r²SCAN run on Na4Li2MnBrCl7 (Pmm2), close pair finished: total magnetic moment per cell = 10 μ_B, largest single-site spin moment (m_max) = 4.465 μ_B
r2SCAN+D3(BJ) run on CdZnTe₂ (R3m), neutral vacancy on the Cd sublattice (V(Cd)), supercell size: 28 atoms (remark: doubtful: the moment doesn't fit the electron count, so bands are partly filled on this k-mesh) finished: total magnetic moment per cell = 0.754 μ_B, largest single-site spin moment (m_max) = 0.088 μ_B
PBE+D3(BJ) run on zirconium oxide (ZrO₂) (P3̄m1), N atom occupying an O lattice site (N(O)), doped with 5.56% nitrogen finished: total magnetic moment per cell = 0.999 μ_B, largest single-site spin moment (m_max) = 0.486 μ_B
PBEsol run on sinoite (disilicon dinitride oxide), neutral vacancy on the Si sublattice (V(Si)), supercell size: 30 atoms finished: total magnetic moment per cell = 4 μ_B, largest single-site spin moment (m_max) = 0.357 μ_B
LDA run on Mg₇ZnO₈ (Cmmm), N atom occupying an O lattice site (N(O)) (site 2 of 4), substitution level 1/16 finished: total magnetic moment per cell = 0.932 μ_B, largest single-site spin moment (m_max) = 0.277 μ_B
LDA run on Ge₃BrI₅ (P3m1), neutral vacancy on the Br sublattice (V(Br)), supercell size: 36 atoms (remark: doubtful: the moment doesn't fit the electron count, so bands are partly filled on this k-mesh) finished: total magnetic moment per cell = 0.777 μ_B, largest single-site spin moment (m_max) = 0.173 μ_B
PBE+D3(BJ) run on P-gold monobromide, Pb atom occupying an Au lattice site (Pb(Au)), -1.6% (001) epitaxial strain, dopant fraction 1/16 (remark: doubtful: the moment doesn't fit the electron count, so bands are partly filled on this k-mesh) finished: total magnetic moment per cell = 0.556 μ_B, largest single-site spin moment (m_max) = 0.077 μ_B
PBE run on silicon dioxide (SiO₂) (P1), P atom occupying an O lattice site (P(O)) (site 1 of 8), substitution level 1/16 finished: total magnetic moment per cell = 1 μ_B, largest single-site spin moment (m_max) = 0.370 μ_B
PBE run on AlB₂P₃ (P3m1), Pb atom occupying an Al lattice site (Pb(Al)), substitution level 1/4 (remark: doubtful) finished: total magnetic moment per cell = 0.325 μ_B, largest single-site spin moment (m_max) = 0.037 μ_B
PBEsol run on Mg2GeSiN4 (Pc), neutral Mg vacancy (site 1 of 2), 32-atom cell finished: total magnetic moment per cell = 2 μ_B, largest single-site spin moment (m_max) = 0.285 μ_B
LAK run on MnSe (P-3m1), neutral Se vacancy, 36-atom cell finished: total magnetic moment per cell = 0.000 μ_B, largest single-site spin moment (m_max) = 4.332 μ_B
MS2 run on rutile-type manganese difluoride, neutral Li in an interstitial position (Liᵢ), supercell size: 24 atoms (remark: doubtful) finished: total magnetic moment per cell = 0.001 μ_B, largest single-site spin moment (m_max) = 4.588 μ_B
PBEsol run on Ga₂AlP₃ (P3m1), neutral native Ga interstitial (Gaᵢ), supercell size: 36 atoms (remark: doubtful) finished: total magnetic moment per cell = 0.065 μ_B, largest single-site spin moment (m_max) = 0.003 μ_B
optB88-vdW run on boron nitride (BN) (P6̄m2), neutral vacancy on the N sublattice (V(N)) (site 1 of 2), supercell size: 36 atoms finished: total magnetic moment per cell = 0.970 μ_B, largest single-site spin moment (m_max) = 0.171 μ_B
PBE run on GeSi₂O₆ (C2), neutral vacancy on the Ge sublattice (V(Ge)), supercell size: 36 atoms finished: total magnetic moment per cell = 3.999 μ_B, largest single-site spin moment (m_max) = 0.738 μ_B
PBEsol run on CaMgS₂ (R3̄m), In atom occupying a Mg lattice site (In(Mg)), substitution level 1/7 finished: total magnetic moment per cell = 1 μ_B, largest single-site spin moment (m_max) = 0.334 μ_B
PBEsol run on FePtNi₆ (Fm3̄m), Au atom occupying a Pt lattice site (Au(Pt)), substitution level 1/4 (remark: doubtful) finished: total magnetic moment per cell = 26.31 μ_B
r²SCAN run on V₂Si₃C₅ (P3m1), neutral C-on-Si antisite defect (C(Si)) (site 3 of 3), supercell size: 40 atoms (remark: doubtful) finished: total magnetic moment per cell = 1.941 μ_B
PBEsol run on tetragonal PbVO₃, N atom occupying an O lattice site (N(O)) (1-fold site), substitution level 1/18 finished: total magnetic moment per cell = 1 μ_B, largest single-site spin moment (m_max) = 0.838 μ_B
PBE run on In₂GaAlN₄ (I4̄), neutral native N interstitial (Nᵢ), supercell size: 32 atoms finished: total magnetic moment per cell = 1.074 μ_B, largest single-site spin moment (m_max) = 0.226 μ_B
r²SCAN run on potassium tetrachloroferrate(III) (KFeCl₄) (P2₁/c), S atom occupying a Cl lattice site (S(Cl)) (site 2 of 4), substitution level 1/16 finished: total magnetic moment per cell = 19 μ_B, largest single-site spin moment (m_max) = 3.905 μ_B
PBE run on Ge₃Si₃N₈ (P6̄), C atom occupying a N lattice site (C(N)) (next to 3 Si), substitution level 1/16 finished: total magnetic moment per cell = 1 μ_B, largest single-site spin moment (m_max) = 0.395 μ_B
HSE06 run on Sn₂SSe₃ (P3m1), Bi atom occupying a Sn lattice site (Bi(Sn)) (next to 6 Se), doped with 12.5% bismuth (remark: doubtful) finished: total magnetic moment per cell = 0.500 μ_B, largest single-site spin moment (m_max) = 0.052 μ_B
r²SCAN run on zinc blende cadmium(II) oxide, neutral vacancy on the Cd sublattice (V(Cd)), supercell size: 32 atoms finished: total magnetic moment per cell = 2 μ_B, largest single-site spin moment (m_max) = 0.292 μ_B
PBE+U run on HfTiO4 (P21212), neutral Ti vacancy, 24-atom cell finished: total magnetic moment per cell = 4 μ_B, largest single-site spin moment (m_max) = 0.666 μ_B
PBE run on VW₂NbS₈ (Pmm2), As atom occupying a S lattice site (As(S)) (next to 2 Nb and 1 W), doped with 6.25% arsenic (remark: doubtful) finished: total magnetic moment per cell = 0.000 μ_B, largest single-site spin moment (m_max) = 0.000 μ_B
PBEsol run on Pb4Se3S (Pm-3m), In substituting for Pb (next to 6 Se), 1 in 16 (remark: doubtful) finished: total magnetic moment per cell = 0.399 μ_B, largest single-site spin moment (m_max) = 0.064 μ_B
PBE+D3 run on beta-Si3N4 (P63/m), neutral N vacancy (site 2 of 2), 28-atom cell (remark: doubtful) finished: total magnetic moment per cell = 0.500 μ_B, largest single-site spin moment (m_max) = 0.178 μ_B
mBJ run on Ge₃SiO₈ (C2), Al atom occupying a Ge lattice site (Al(Ge)) (site 2 of 2), substitution level 1/6 finished: total magnetic moment per cell = 1 μ_B, largest single-site spin moment (m_max) = 0.263 μ_B
revPBE run on GaAl₃O₆ (R3), neutral vacancy on the Ga sublattice (V(Ga)), supercell size: 40 atoms finished: total magnetic moment per cell = 3 μ_B, largest single-site spin moment (m_max) = 0.302 μ_B
PBEsol run on Rb2GeSe3 (C2/m), I substituting for Se (site 1 of 3), 5.56% I (remark: doubtful) finished: total magnetic moment per cell = 1 μ_B
r2SCAN+D3(BJ)-ATM run on Li₄Cd₂SiGeO₈ (Pm), neutral vacancy on the Li sublattice (V(Li)) (site 1 of 2), supercell size: 32 atoms finished: total magnetic moment per cell = 1 μ_B, largest single-site spin moment (m_max) = 0.188 μ_B